First-principles data

| crystal | space group | system | functional | calculated band gap [eV] |
|---|---|---|---|---|
| BaPtGaSn<sub>2</sub> | Imm2, #44 | - | HSE06 hybrid DFT | 0.00 |
| Zr<sub>2</sub>N<sub>2</sub>O | I4/mmm, #139 | - | HSE12s | 2.83 |
| KScO<sub>2</sub> | P6<sub>3</sub>/mmc, #194 | at the lattice parameters of RbScO<sub>2</sub> | DD-RSH-CAM | 6.74 |
| Ac<sub>2</sub>SeSBr<sub>2</sub> | P-4m2, #115 | +1.5% (001) biaxial strain, out-of-plane dimension fixed | GGA-PBEsol | 2.83 |